Computed values

HSE06 run on CaMg5P4 [P-3m1] finished: volume = 20.4 Å^3/atom
rMS-RPBEl run on Sn3SiGe4 [No. 25] finished: N(E) within ~0.2 eV of EF = 0.056 states/eV per atom
HSE06 run on CuSrTeF [No. 129], -2.4% uniaxial strain parallel to [100] finished: calculated band-gap energy = 2.49 eV
r2SCAN run on Zn2CdCa2Te5 [No. 119] finished: mean electronic dielectric constant ε∞ = 5.989, n_avg (long-wavelength limit, mean over directions) = 2.447